DFT results

Crystal, System, Method, Remark, "Dopant or impurity segregation energy, bulk Ru substitutional site as zero (negative if trapped) [eV]"
In solute at the (10-13)[1-210] symmetrical tilt grain boundary in hcp Ru, "substituting for Ru 2.3 Å from the boundary plane, one solute atom per 0.67 nm²", DFT-r2SCAN, this method missed its lab check, -0.40